| Formula | Space group | System | Theory | E<sub>vac</sub> − E<sub>F</sub> [eV] | experimental value |
|---|---|---|---|---|---|
| (112) TaMoB surface | P4/mbm | - | r2SCAN | 3.61 | - |
| (211) L12 TaRh<sub>3</sub> surface | Pm-3m | - | r2SCAN | 4.49 | - |
| Y3InC | Pm-3m | (210) surface | r2SCAN | 3.00 | - |
| Hf3Bi2Sb | Cmcm | (010) surface | r2SCAN+rVV10 | 4.37 | - |
| (100) orthorhombic Cr<sub>7</sub>C<sub>3</sub> surface | - | spin-paired calculation | PBEsol | 4.69 | - |
| (111) Pt surface | - | - | r2SCAN+rVV10 | 5.82 | work function = 5.93 eV (fcc, single crystal, (111) face, field emission probe hole) |
| (103) ZrNiGe<sub>2</sub> surface | P4/nmm | spin-paired calculation | PBEsol | 4.40 | - |
| (01-12) Hf<sub>2</sub>C surface | P-3m1 | - | r2SCAN | 3.39 | - |